[r²SCAN+D4] GaSiSe (P63mc), (0001) facet: γ_surf = 0.12 J m⁻²
[r²SCAN+rVV10] Cr3O5 (Cmcm), (011) facet: γ_surf = 1.48 J m⁻²
[DFT-r2SCAN] NaLiO (Pnma), (011) facet: γ_surf = 0.63 J m⁻²
[DFT-r2SCAN] NdCo9Si4 (I4/mcm), (110) facet: γ_surf = 2.20 J m⁻²
[r²SCAN+rVV10] ZrOSe (P213), (110) facet: γ_surf = 0.96 J m⁻²
[DFT-PBEsol] TiGe2 (titanium digermanide) (Cmcm), (021) facet: γ_surf = 1.21 J m⁻²
[DFT-r2SCAN] TaW2B3 (Cmcm), (010) surface: γ_surf = 2.78 J m⁻²
[DFT-r2SCAN] IrSiTe (Pbca), (001) facet: γ_surf = 0.78 J m⁻²
[r²SCAN+U+rVV10] Cu(NO3)2 (Pbca), (010) surface: γ_surf = 0.25 J m⁻²
[r²SCAN+rVV10] In3SbSe3 (Pnma), (301) facet (remark: perhaps lowered by a distortion): γ_surf = 0.55 J m⁻²
[r²SCAN+rVV10] Ba3SrAg8Si4S16 (P222), (101) facet (remark: perhaps lowered by a distortion): γ_surf = 0.61 J m⁻²
[r²SCAN+rVV10] half-Heusler TaFeSb (F-43m), (111) surface, no spin (remark: may be polar): γ_surf = 2.45 J m⁻²
[DFT-r2SCAN] La3Sc5O12 (Ia-3d), (100) facet (remark: may be polar): γ_surf = 1.54 J m⁻²
[DFT-r2SCAN] Li4NH (lithium nitride hydride) (I41/a), (123) facet: γ_surf = 0.64 J m⁻²
[r²SCAN+rVV10] Zn3In3As4Te2 (P-4m2), (201) facet: γ_surf = 0.66 J m⁻²
[DFT-r2SCAN] NiZnAl2 (Fm-3m), (331) facet, without spin polarization (remark: perhaps lowered by a distortion): γ_surf = 0.64 J m⁻²